Simulation summary

With DFT-r2SCAN, we obtain for tetragonal PtCo2W (#119) (no spin) (remark: doubtful: it includes the strain energy of another functional's geometry) an E − E(FM start) of 204.8 meV per Co atom.